- amorphous InGaZnO_x (In/Ga/Zn molar ratio 4/1/1), O atom (bonded to 2 In and 2 Ga; 2.98 Å from the defect) at interstitial H (charge +1; as a hydroxyl; nearest metals In at 2.4 Å, In at 2.6 Å, In at 2.7 Å, Zn at 2.7 Å and In at 3.1 Å): r²SCAN (remark: not checked against measurements; a learned potential made the glass; without the cell's charged background, about 0.2 eV higher per unit of positive charge; with the core hole its sign may differ) initial-state ΔBE(O 1s) vs. the O mean in the defect-free film 0.05 eV, initial-state contribution to the O 1s binding energy shift, referenced to the same atom with no defect present 0.12 eV
- the gas-phase dissociative electron attachment e⁻ + ReO2Br → ReOBr⁻ + O: r2SCAN-D4//ωB97X-D3(BJ) (remark: not checked against measurements) thermodynamic threshold energy at 0 K 5.05 eV
- non-crystalline SiO₂ with 4.1 surface OH groups per square nanometer, reaction [C5H9O2]* + Ru(tmm)(CO)3 → [C5H9O2]Ru(tmm)(CO)2* + CO (Ru(tmm)(CO)3 = tricarbonyl(trimethylenemethane)ruthenium) at a full inhibitor layer of pivalic acid (bound by tBuCOOH + OH* → C5H9O2* + H2O; 2.8 per nm²), 1.45 nm² cell: r2SCAN+rVV10 (remark: not checked against measurements; one patch of a glass that a learned potential made; the slab has a lower form) ΔE_rxn (separated reactants → adsorbed products) 1.16 eV, reaction energy between isolated reactants and isolated products 1.28 eV
- the reaction Zn(C2H5)(dmap)* → Zn(dmap)* + C2H5* on Cu(111), dmap: 1-dimethylamino-2-propoxide: harmonic transition-state theory on RPBE//rev-vdW-DF2 (remark: the reactant is unbound in this method, so this means little) log10 of the forward rate constant in s⁻¹ at 200 °C 5.7, log10 of the forward rate constant in s⁻¹ at 300 °C 6.8, log10 of the forward rate constant in s⁻¹ at 400 °C 7.6
- gas-phase dissociation MePO3H2 → PO(OH)2 + CH3, parent molecule: methylphosphonic acid: PBE0-D3(BJ)//ωB97X-D3(BJ) (remark: not checked against measurements) bond dissociation energy (BDE) at 0 K 3.86 eV
- initially bare monoclinic HfO2(-111), then modified (O replaced by 2 Br: 0.8 per nm²), recoil ejection of Br from the surface, kick along the outward normal to the Br atom, which has 2 Br-Hf bonds to the surface and lies 0.20 Å below the highest atom, 1.31 nm² cell at 0 K, one trajectory after a recoil of 5.881 eV: r2SCAN molecular dynamics (remark: the fragment may still share charge with the slab where its flight was stopped) elevation of Br relative to its starting height at an elapsed time of 129.37 fs 3.51 angstrom
- low-density amorphous InGaZnO₄ (5.24 g/cm³), O atom (bonded to 1 In, 1 Ga and 1 Zn at 1.82 to 2.11 Å), defect-free, quenched sample 6: r²SCAN (remark: such values missed their lab check; a learned potential made the glass) ¹⁷O quadrupolar coupling constant C_Q 3.24 MHz, quadrupolar asymmetry 0.62
- gaseous CF2Cl2, name: dichlorodifluoromethane: r2SCAN-D4//ωB97X-D3(BJ) (remark: not checked against measurements) electron affinity (adiabatic, anion much stretched) 0.91 eV, vertical detachment energy (VDE) of the highly stretched anion 2.96 eV
- adsorbate-free Ir(111), Cl atom (in Cl4Ta; bonded to Ta) of the adsorbed product of the step TaCl5 → TaCl4* + Cl*, coverage 0.98 per nm²: r2SCAN on r2SCAN+rVV10 geometries (remark: the product may have lower forms) Bader atomic charge q(Cl) in the electronic ground state -0.54 e, final-state Bader charge of Cl, including the core-hole charge 0.04 e, Bader electrons gained by the adsorbate upon core-hole creation (overestimates the charge transfer) 0.76
- *CH₃NH decomposition to *CH₃ + *NH over the Si-terminated (021) facet of ZrSi₂ (lattice constants c < a < b): RPBE//rev-vdW-DF2 (remark: not checked against measurements) energy change of the surface reaction, each species adsorbed on its own -0.62 eV
- polar o-ZrO₂ with 3.12% of the cations replaced by Ba and 1.56% of the O sites left vacant as compensation, (111) film at +3% biaxial strain, one quasi-random Zr31BaO63 cell, uniform polarization reversal with the polar and spacer layers swapping roles: DFT-LDA (remark: the same calculation in r2SCAN+rVV10 missed its lab check; real films switch at far lower fields) Ec,int from the path's maximum slope, forward direction 6.9 MV/cm, intrinsic coercive field for backward switching, from the steepest slope of the energy path 4.1 MV/cm
- gaseous TiF4(PH3)⁻, doublet, in loosely held pieces, anion of: tetrafluoro(phosphine)titanium: ωB97X-D3(BJ) Hirshfeld charge on Ti 0.47 e, algebraically smallest Hirshfeld charge of an individual fluorine atom -0.36 e, most positive fluorine Hirshfeld atomic charge -0.33 e, Ti Hirshfeld spin population 0.91, Hirshfeld Nα − Nβ for each F atom 0.02
- non-crystalline Al₂O₃ carrying 7.2 OH per nm² of surface, C atom (bonded to 3 F and C; one of 2 alike) of intact adsorbed hexafluoroacetylacetone (enol), coverage 0.90 per nm²: r2SCAN+rVV10 (remark: one small patch, and a learned potential made the glass; the surface is metastable, as it has a lower form) smallest bonded C–F distance 1.33 angstrom, maximum C–F bond length 1.35 angstrom, d(C–C) 1.54 angstrom, height above the topmost non-hydrogen atom of the adsorbate-free surface 2.3 angstrom
- wurtzite AlN with Ga on 4.17% of the cation sites and La on 4.17% of the cation sites, stress-free, one quasi-random Al44Ga2La2N48 cell, single domain: r2SCAN+rVV10 (remark: not checked against measurements) e33 1.49 C m⁻², e31 -0.57 C m⁻², e15 -0.42 C m⁻², clamped-film piezoelectric coefficient e31,f -1.02 C m⁻²
- elementary reaction TiF₄* → TiF₃* + F* on the Si-terminated (111) surface of C54-phase TiSi₂ at a preadsorbed Ti coverage of 17.6 nm⁻², 1.36 nm² cell: optB88-vdW//rev-vdW-DF2 (remark: the same calculation in rev-vdW-DF2 missed its lab check on clean surfaces' barriers; the program warned about an electronic state; the saddle has no imaginary mode on a rigid slab) activation barrier relative to the adsorbed reactant 0.10 eV
- H–Si(111) (one H on each surface Si), ordered monolayer of the alkene C10H20 (Si-H* + R-CH=CH2 → Si-CH2CH2R*, R = octyl), 3.13 molecules per nm², 2 per cell: optB88-vdW on rev-vdW-DF2 geometries (remark: this kind of calculation missed its lab check; such changes were mostly too negative) change in work function after coating, taken as the vacuum-level step with band bending neglected -0.68 eV
- N_O in amorphous Ga-Zn oxide (Ga:Zn = 1:5), at an O site originally bonded to Ga at 1.87 Å, Zn at 2.02 Å, Zn at 2.03 Å, Zn at 2.12 Å: HSE (remark: a learned potential made the glass; not checked against measurements, and a related check on crystals missed; the RPA puts such levels lower in energy; one site in one model) (+1/-1) defect level below the bottom of the conduction band 1.20 eV
- the reaction Zn(C2H5)* → Zn* + C2H5* on W(110): harmonic transition-state theory on optB88-vdW//rev-vdW-DF2 (remark: the same calculation in rev-vdW-DF2 missed its lab check on barriers) log10 of the forward rate constant in s⁻¹ at 200 °C 9.0, log10 of the forward rate constant in s⁻¹ at 300 °C 9.4, log10 of the forward rate constant in s⁻¹ at 400 °C 9.7, log10 of the reverse rate constant in s⁻¹ at 300 °C, per site at unit coverages 5.9
- elementary step CH₃CH(CH₂)OH* + * → CH₃CH(CH)OH* + H* on Co(0001): harmonic transition-state theory on RPBE//rev-vdW-DF2 log10 of the forward rate constant in s⁻¹ at 200 °C 8.0, log10 of the forward rate constant in s⁻¹ at 300 °C 8.9, log10 of the forward rate constant in s⁻¹ at 400 °C 9.5, log10 of the reverse rate constant in s⁻¹ at 300 °C, per site at unit coverages 7.8
- N vacancy close to the interface between SiO₂ and the underlying Si₃N₄, 3.1 Å into the amorphous Si3N4 from interface 1, at a site bonded to 3 Si: HSE (remark: one site in one model; this method missed its lab check) Fermi-contact term A_iso for Si-29, atom of highest spin density, q = -2 -885.3 MHz
- O_i in a-In-Ga-Zn-O (In:Ga:Zn = 1:3:6), at a site where it rests at charge 0 as a peroxide ion, with O bonded to Ga at 2.25 Å, In at 2.27 Å, and O bonded to Ga at 1.92 Å, Zn at 2.03 Å, Zn at 2.27 Å, Fermi level at the conduction band minimum, against ½O2: HSE06 (relaxed in HSE06) (remark: a learned potential made the glass; not checked against measurements, and a related check on crystals missed; one site in one model) charged-state formation energy (q = 0) 0.82 eV, charged-state formation energy (q = -1) 0.16 eV, charged-state formation energy (q = -2) -1.07 eV
- isolated neutral O–Sb atom pair, lowest electronic state found, positive if the Sb end is positive: scalar-relativistic r2SCAN electric dipole moment at an internuclear distance of 0.5 Å 1.98 D, electric dipole moment at an internuclear distance of 0.6 Å 1.85 D, electric dipole moment at an internuclear distance of 0.7 Å -1.61 D, electric dipole moment at an internuclear distance of 0.8 Å -2.03 D, electric dipole moment at an internuclear distance of 0.9 Å -3.17 D, electric dipole moment at an internuclear distance of 1 Å -1.99 D
- breakdown of MoO(CH₂CHCH₂)* into MoO* and CH₂CHCH₂* on an Mo(110) surface carrying a preadsorbed O layer of 10.7 atoms per nm², 1.12 nm² cell: r2SCAN+rVV10//rev-vdW-DF2 (remark: this method puts whole depositions too far uphill; the layer rearranges into a higher form than its reference, and a lower one may exist; an adsorbed state may be short-lived; the layer has a lower arrangement that the search missed) energy change of the surface reaction, each species adsorbed on its own 0.39 eV
- α-AlF₃(011̄2) plus one AlF₃ unit, reaction Al(acac)2* + F* + Hacac(g) → Al(acac)3* + HF(g) at the added Al atom (originally bonded to 5 F), 1.92 nm² cell: ωB97M-V//r2SCAN+rVV10 (remark: not checked against measurements; a state may be metastable; crowded by its periodic images) reaction energy of ligand uptake -0.38 eV
- amorphous In2O3, O atom (neighbours In at 2.10 Å (which has 4 O), In at 2.12 Å (5 O), In at 2.21 Å (5 O); 2.67 Å from the defect) at an O vacancy holding one H (charge +1; as H on metal; the missing O was bonded to 3 In; nearest metals In at 2.2 Å, In at 2.2 Å, In at 2.3 Å, In at 3.8 Å and In at 3.8 Å): LAK ΔSCF on r2SCAN geometries (remark: not checked against measurements; a learned potential made the glass; without the cell's charged background, about 0.2 eV higher per unit of positive charge) O 1s BE shift vs. mean O BE of the defect-free film 0.02 eV
- cubic diamond (C), NV center, charge -2, spin 1/2, about Cs symmetry, nucleus: C with 4 C at 1.53 to 1.55 Å, 2.45 Å from the atom with the most spin, mean of 2 alike, the lower in isotropic coupling's size of 2 such: PBEsol on HSE06 geometries isotropic ¹³C hyperfine coupling constant 20.6 MHz, ¹³C anisotropic hyperfine parameter b (A∥ = a + 2b) 2.44 MHz, Voronoi atomic spin population ρ 0.020 electrons
- amorphous InGaZnO_x (In/Ga/Zn molar ratio 2/1/3), H atom (neighbours Zn at 1.70 Å (which has 3 O), In at 2.02 Å (4 O), In at 2.32 Å (5 O); nearest O at 2.72 and 2.92 Å) at an O vacancy holding one H (charge 0; as H on metal; the missing O was bonded to 2 In and 1 Zn; nearest metals Zn at 1.8 Å, In at 2.1 Å, In at 2.3 Å, In at 3.4 Å and Zn at 3.4 Å): r²SCAN (remark: not checked against measurements; a learned potential made the glass; it may ionize in a larger cell; this form is never the stable one in HSE06) one-third of the trace of the ¹H hyperfine tensor 96 MHz, ¹H hyperfine interaction along the principal axis of weakest coupling 93.0 MHz, principal value of A(¹H) with the second-largest magnitude 93.0 MHz, largest-magnitude eigenvalue of the ¹H hyperfine matrix 103 MHz
- the gas-phase reaction WCl5(NH3) → WCl5 + NH3: ωB97M-V//PBE0-D3(BJ) (remark: this method missed its lab check; spin-orbit coupling is treated only roughly) BDE_298 115.1 kJ mol⁻¹, Gibbs free energy of reaction at 298 K and 1 bar 75 kJ mol⁻¹, Gibbs free energy of reaction at 500 K and 1 bar 48 kJ mol⁻¹, Gibbs free energy of reaction at 700 K and 1 bar 22 kJ mol⁻¹
- Ni in the Σ = 5 (210) symmetric tilt boundary of fcc Rh, tilt axis [001], substituting for Rh, 1.24 solute atoms per nm²: DFT-LDA (remark: the functionals differ on the solute's moment) magnetic moment of the Ni solute 0.00 Bohr magnetons
- quartz-type GeO₂, Zn substituting for Ge: DD-RSH-CAM (remark: the host's gap may be too wide) (-1/-2) defect level above the top of the valence band 5.07 eV, (-1/-2) defect level below the bottom of the conduction band 3.60 eV
- Ag_Ru at the Σ5(310)[001] STGB in RuAl (CsCl structure), 1.18 solute atoms per nm²: PBEsol + Landauer transport (remark: the same calculation in r2SCAN missed its lab check on pure metals' clean boundaries; the solute hardly binds there; the solute's site lies off the boundary plane; may not be converged) excess specific resistance relative to the clean boundary -0.24 fΩ m², area-specific resistance 2.00 fΩ m², average reflection probability R 72.5 %, Landauer conductance divided by cross-sectional area 0.3614 ×10¹⁵ S/m²
- intermediate in the aqueous cleavage of the Si-N bond of Si(NH2)3-NH2 (a cluster model of silicon nitride) by acetic acid, 3 further explicit waters, etchant at 1 mol/L, associative path; at this point: adduct: ωB97M-V/SMD//B3LYP-D4 Wiberg bond index of the Si–N bond to the leaving group 0.42, net atomic charge of the silicon centre from intrinsic atomic orbitals 1.71 e, IAO atomic charge on the departing N atom -0.78 e, Si–O Wiberg index for the newly created bond 0.46